Simulation summary

Crystal	Symmetry	Method	Result
Cl1 Ga1 Te1	Pnnm	r2SCAN+D4 with independent particles and HSE06's gap	spread of the onset of absorption between polarisations 0.21 eV
Cu1 I3 Si2	P-3m1	HSE06+D3	magnetic moment 0.00 μB per atom
C1 N4 Si2	Aea2	r2SCAN+rVV10 with independent particles and HSE06's gap, at 589 nm	birefringence at 589 nm, if that lies below the direct gap 0.489; refractive index at 589 nm, if that lies below the direct gap 1.86
Li1 Na2 P1 S4	I-42m	G0W0 from r2SCAN	least direct gap by G0W0 from r2SCAN 4.32 eV; excess of the least direct gap over the band gap by G0W0 from r2SCAN 0.00 eV
Ca1 H6 Rb1 Rh1	R3m	DFT-r2SCAN	formation energy -0.49 eV per atom
LiGa3O2F6	P-3m1	DFT-r2SCAN	static dielectric constant 7.4
La4N3	Pm-3m	DFT-PBEsol	density 7.00 g/cm³; states at Fermi level 0.38 per eV per atom
tripotassium vanadate	I-42m	DFT-HSE06	computed band gap 5.46 eV